| formula | symmetry | experimental value | functional | result |
|---|---|---|---|---|
| MnOF2 | P6/mmm | - | r2SCAN+U | mass per unit volume 3.16 g/cm^3; energy relative to competing phases 272 meV atom⁻¹; density of states at the Fermi level 0.35 per eV per atom |
| monoclinic AgI2Cl | Cm | - | r2SCAN+rVV10 | mass per unit volume 5.19 g/cm^3; cohesive energy E_c 2.09 eV per atom |
| hexagonal CsPbSb | P63mc | - | r2SCAN+rVV10 | mass per unit volume 6.09 g/cm^3; energy relative to competing phases 20 meV atom⁻¹; cohesive energy E_c 2.67 eV per atom |
| rhombohedral BaCeO3 | R-3c | BaCeO3 (perovskite type, Pnma): density = 6.355 g/cm³ (X-ray cell volume) | r²SCAN | mass per unit volume 6.30 g/cm^3; energy relative to competing phases -36 meV atom⁻¹; cohesive energy E_c 6.33 eV per atom |